Calculated properties

Within PBEsol on HSE06 geometries, a complex of a native oxygen interstitial and a native oxygen interstitial in alpha-quartz SiO<sub>2</sub> (#154) (charge -1, spin 1/2, about C1 symmetry, nucleus: Si with 5 O at 1.63 to 1.97 Å, 2.72 Å from the atom with the most spin) is found to have a Voronoi atomic spin population ρ of 0.000 electrons.
Within r2SCAN meta-GGA, an O atom (bonded to 1 Ga and 3 Zn; 3.86 Å from the defect) at an O vacancy holding one H (charge -1; as H on metal; the missing O was bonded to 1 In, 1 Ga and 1 Zn; nearest metals Ga at 2.1 Å, Zn at 2.3 Å, Zn at 3.1 Å, In at 3.4 Å and Zn at 3.5 Å) in a-InGaZnO (In:Ga:Zn = 1:3:6) (remark: not checked against measurements; a learned potential made the glass; it may ionize in a larger cell; metals trap two of the electrons, and in HSE06 such forms are almost never as stable as charge +1; without the cell's charged background, about 0.2 eV higher per unit of positive charge; with the core hole its sign may differ) is found to have an initial-state O 1s core-level shift (CLS) from the mean O binding energy in the defect-free film of 0.49 eV and an initial-state oxygen 1s core-electron binding energy minus that of the same atom without the defect of 0.12 eV.
interstitial O in a bcc W Σ27 (1 -4 1)/(-11 -4 5) asymmetric GB with 35.4° misorientation (MLFF-screened site, rank 3 out of 88 counting from the most stable, areal solute concentration 0.78 atoms/nm²) was studied in r2SCAN meta-GGA, where its d<sub>min</sub>(O-W) equals 2.08 Å, its Bader-analysis charge state of the oxygen solute (negative = electrons gained) equals -1.29 e and its V<sub>Vor</sub> of solute O equals 11.6 Å3.
V<sub>Co</sub>-mediated Pd<sub>Co</sub> diffusion in fluorite-type CoSi<sub>2</sub> (path: the lowest for long-range travel) was studied in GGA-PBEsol (remark: not checked against measurements), where its ΔP<sub>min</sub>, lowest principal value of the transition-state elastic dipole tensor less the orientational average of the ground-state one (P > 0 for expansion) equals -3.1 eV, its second-largest eigenvalue of the migration dipole tensor P<sub>sad</sub> − ⟨P<sub>gs</sub>⟩, ground state averaged over its orientations, positive sign for dilation equals 2.8 eV and its maximum eigenvalue of the elastic dipole difference P<sub>saddle</sub> − ⟨P<sub>gs</sub>⟩, with ⟨ ⟩ the average over orientations (positive = expansive) equals 8.5 eV.
Within HSE06 hybrid DFT, Ni<sub>2</sub>B (#140) (remark: not checked against measurements; this method has a lower state, which isn't used) is found to have a total Fermi surface area, summed over both spins of 39.5 Å⁻², an average Fermi velocity of 5.88 ×10⁵ m/s and a N(E<sub>F</sub>) of 0.385 states/(eV atom).
Within rev-vdW-DF2, Al(CH<sub>3</sub>)F<sub>2</sub>/Al<sub>3</sub>Ta(110) (Al-terminated) (remark: this method missed its lab check) is found to have an E<sub>ad</sub> (negative = bound) of -2.08 eV and a formation energy (reference phases: Al(s), CH<sub>4</sub>(g), HF(g), H<sub>2</sub>(g)) of -4.14 eV.
Al on Ga's site next to a vacancy of Ga in wurtzite GaN (P63mc) (charge -2, spin 1/2, about C1 symmetry, nucleus: N with 3 Ga at 1.92 to 1.93 Å, with the most spin) was studied in PBEsol on HSE06 geometries, where its ¹⁴N isotropic hyperfine coupling constant equals 23.3 MHz, its axial part b of the ¹⁴N hyperfine interaction (A∥ = a<sub>iso</sub> + 2b) equals 27.5 MHz, its e²Qq/h (¹⁴N) equals 2.01 MHz and its Voronoi atomic spin population ρ equals 0.605 electrons.
Within rev-vdW-DF2, the reaction Ir(EtCp)(CO)* → Ir(EtCp)* + CO* on Ir(111) (remark: this method puts whole depositions too far uphill) is found to have a surface reaction energy ΔE, each adsorbate in its own cell of -0.27 eV.